When an unsupported 6-cation-layer HfO2 (101) slab cleaved from the tetragonal P42/nmc phase (indexed on a 3.6 × 3.6 × 5.2 Å cell, bare, doped with 2 Gd for Hf and 1 O vacancy per 45 Å² cell, dopants in the middle layers) is calculated with r²SCAN+rVV10 (remark: not checked against measurements; the doped film is only metastable), the E_sol (from bixbyite Gd2O3, releasing m-HfO2) is -0.203 eV per Gd and the abs. change in face-to-face E_vac offset (doped vs. undoped) is 0.43 eV.